Calculated properties

Ga on Si's site near the interface of amorphous SiO2 on amorphous InGaZnO4, 1.3 Å into the amorphous SiO2 from interface 1, at a site bonded to 4 O
functional: HISS
remark: one site in one model; a metastable level in HSE06; the same calculation in HSE06 missed its lab check
E$_{t}$ − E$_{v}$ (0/-1), a-InGaZnO$_{4}$: 0.90 eV